DFT results

Q: What does PBEsol (partly with r2SCAN force constants) + T-matrix and Boltzmann transport give for Mo_In in InP (charge +1, 2 unpaired electrons, no free-carrier scattering) (remark: the same calculation in r2SCAN missed its lab check on dopants that give free carriers; the defect's scattering is probably a little low; leaves out scattering by the defect's spin or reorientation)?
A: The n_defect for a 10% reduction in κ_L at 300 K is 8.1e+18 cm^-3 and the n_defect for a 50% reduction in κ_L at 300 K is 1.3e+20 cm^-3.

Task: estimate the rev-vdW-DF2 result for N(CH₃)₃/Ir(111).
Answer: change in zero-point vibrational energy (ZPVE) upon adsorption 0.07 eV, total net Bader charge summed over the adsorbate atoms 0.20 e, change in work function due to adsorption of one adsorbate per 1.03 nm² -1.34 eV and highest adsorbate normal-mode frequency (harmonic approximation) 3000 cm^-1

Task: estimate the r2SCAN ΔSCF result for interstitial H next to interstitial H in ZrSiO4 in I41/amd (charge 0, atom: O with 1 Si at 1.62 Å and 2 Zr at 2.23 to 2.29 Å, 1.9 Å from the defect) (remark: such values missed their lab check).
Answer: ΔBE(O 1s) vs. defect-free bulk -0.37 eV, initial-state contribution to the O 1s core-level shift relative to the perfect crystal -0.33 eV and final-state contribution to the O 1s core-level shift relative to the perfect crystal -0.04 eV

Q: What does r2SCAN+rVV10 give for an unsupported 4-cation-layer ZrO₂ (110) slab cleaved from the centrosymmetric orthorhombic Pbcn phase (indexed on a 5.0 × 5.6 × 5.2 Å cell, bare) (remark: not checked against measurements; the Pbcn crystal isn't quite a minimum; it may have no barrier to the lower form; only metastable)?
A: The surface formation energy (mean of both faces) is 1.66 J m⁻², the excess energy over the monoclinic bulk crystal (space group P21/c) is 648.0 meV per cation, the energy relative to the most stable structure found for this film is 21 meV per cation and the unsigned vacuum potential jump ΔV_vac between opposite faces is 0.00 eV.

Q: What does ωB97M-V//ωB97X-D3(BJ) give for the gas-phase dissociation Sn(iPr)(NMe2)⁻ → Sn(NMe2) + iPr⁻ (remark: not checked against measurements)?
A: The dissociation energy (T = 0 K) is 2.92 eV.

Q: What does r²SCAN give for an O atom (bonded to 2 In and 2 Zn; 3.60 Å from the defect) at interstitial H (charge -1; as a hydroxyl; nearest metals Ga at 2.7 Å, In at 2.8 Å, In at 2.8 Å, Zn at 2.9 Å and In at 2.9 Å) in amorphous InGaZnO₄ (remark: such values missed their lab check; a learned potential made the glass; it may ionize in a larger cell; metals trap two of the electrons, and in HSE06 such forms are almost never as stable as charge +1)?
A: The ¹⁷O NMR quadrupolar coupling parameter C_Q is 2.19 MHz and the asymmetry η_Q of the quadrupole coupling tensor is 0.25.

Task: estimate the r2SCAN + T-matrix and Boltzmann transport result for Hf_Sn in rutile SnO₂ (neutral, 1e20 defects/cm³) (remark: this method missed its lab check).
Answer: average inverse relaxation time for phonon-defect scattering at 1.5 THz (mass term only) 0.26 ns⁻¹, average inverse relaxation time for phonon-defect scattering at 2 THz (mass term only) 1.1 ns⁻¹, average inverse relaxation time for phonon-defect scattering at 3 THz (mass term only) 16 ns⁻¹, average inverse relaxation time for phonon-defect scattering at 4 THz (mass term only) 16 ns⁻¹, average inverse relaxation time for phonon-defect scattering at 6 THz (mass term only) 13 ns⁻¹ and average inverse relaxation time for phonon-defect scattering at 8 THz (mass term only) 10 ns⁻¹

Task: estimate the transition-state theory on optB88-vdW//r2SCAN+rVV10 result for the reaction IMe → C5H7N2* + H* (by C-H scission, with the H going to the surface's N; IMe = 1,3-dimethylimidazol-2-ylidene) on bare TiN(100) (1.16 nm² cell, gas at 10 Pa) (remark: r2SCAN+rVV10 missed its lab check on sticking probabilities; the product can fall back, so it assumes a further step that takes 1 s; with estimated vibrations).
Answer: log10 of net reaction events per site per second at 150 °C, disregarding competing reactions -10.9, log10 of net reaction events per site per second at 250 °C, disregarding competing reactions -9.4, log10 of net reaction events per site per second at 350 °C, disregarding competing reactions -9.9 and log10 of net reaction events per site per second at 450 °C, disregarding competing reactions -10.6

Task: estimate the GGA-PBEsol result for Cu at the coincidence interface of Ir(111) with Ta-terminated WC-type TaN(0001) (one solute atom per 1.02 nm², matched at 16:13 surface cells, rotated by 13.9°, TaN strained by 2.7% and 2.7%) (remark: not checked against measurements; an idealized interface, with no sites tried inside the TaN).
Answer: energy change on moving the solute from a substitutional site in bulk Ir to the most stable segregation site -0.26 eV

Task: estimate the r2SCAN+rVV10 result for the reaction Ge-O + HF → Ge-F + H-O of one molecule with one Ge-O bond in a-GeO₂ (at one 1.77 Å bond picked for a low product, with the attacked Ge bonded to 4 O, and the leaving O to 2 Ge at an angle of 114° to the bond, before the molecule comes) (remark: a learned potential made the glass).
Answer: Bader charge on the attacked Ge atom 2.50 e and Bader charge on the leaving O atom -1.21 e

Task: estimate the HSE06 + Boltzmann transport with a constant relaxation time result for Mg₃FeAl₉Si₅ in #189 (r2SCAN structure) (remark: the same calculation in r2SCAN missed its lab check on Hall coefficients for a constant mean free path).
Answer: ordinary low-field Hall coefficient R_H for B ∥ a at 295 K (negative for electrons) 2.77 ×10⁻¹⁰ m³/C, normal Hall coefficient at 295 K in a weak magnetic field parallel to c (negative for n-type conduction) -10.4 ×10⁻¹⁰ m³/C and orientation-averaged normal Hall coefficient at 295 K (low field, negative for n-type conduction) -1.63 ×10⁻¹⁰ m³/C

Q: What does transition-state theory on optB88-vdW//r2SCAN+rVV10 give for the reaction O-H* + HfCp(NMe2)3 → O-Hf(C5H5)(NMe2)2* + HNMe2 (HfCp(NMe2)3 = (cyclopentadienyl)tris(dimethylamido)hafnium) at a full inhibitor layer of 1,3-dimethylimidazol-2-ylidene (bound by IMe + H* → C5H9N2*; 0.8 per nm²) on amorphous HfO₂ surface bearing 6.7 OH groups per nm² (1.19 nm² cell, gas at 10 Pa) (remark: not checked against measurements; from a constrained structure, not a true saddle; one patch of a glass that a learned potential made; the rate leaves out the wait in a deeper state, so may be far too fast; the top may be a constrained point on the way into the layer; with estimated vibrations)?
A: The k_B T² d ln k/dT for the reaction from the adsorbed state at 250 °C is 0.36 eV, the log10 of the rate constant from the adsorbed state in s⁻¹ at 250 °C is 9.6, the log10 of the reverse rate constant in s⁻¹ at 250 °C is 0.0 and the log10 of the reaction probability at 250 °C is -1.8.

Task: estimate the ωB97M-V//PBE0-D3(BJ) result for the gas-phase reaction Al(EtCp)(CH3)2 → Al(CH3)3 + cyclo[C(CH2)CHCHCHCH] (remark: this method missed its lab check on main-group barriers; a bond opens before this saddle, over an unknown barrier).
Answer: enthalpy of activation at 298 K for a single step 201.6 kJ/mol

Q: What does ωB97M-V//r2SCAN+rVV10 give for Si(100)-(2×1) with one H on each dimer atom and adsorbed Br₂ (coverage 0.85 per nm², reacted: split into 2 × Br (on Si), 1 Br-Br bond opened) (remark: not checked against measurements; other products may be lower)?
A: The reactive adsorption energy relative to the gas-phase molecule (negative = exothermic) is -2.96 eV.

Q: What does HSE06-D3(BJ)//r2SCAN+rVV10 give for the reaction Ni* + 2 H(Me2amd)(g) → Ni vacancy holding 2 H + Ni(Me2amd)2(g) (Me2amd = N,N'-dimethylacetamidinate) at a top Ni atom (originally bonded to 5 O) on clean (100) surface of NiO (1.38 nm² cell) (remark: r2SCAN+rVV10 missed its lab check on which materials etch)?
A: The overall ΔE per removed atom is 1.30 eV.

Task: estimate the ωB97X-D3(BJ) result for gaseous LuCl⁻ (doublet, anion of: lutetium monochloride) (remark: more diffuse functions might bind the anion more).
Answer: net atomic charge of lutetium in the Hirshfeld scheme -0.61 e, net atomic charge of chlorine in the Hirshfeld scheme -0.39 e, unpaired spin population on lutetium from Hirshfeld analysis 0.99 and unpaired spin population on chlorine from Hirshfeld analysis 0.01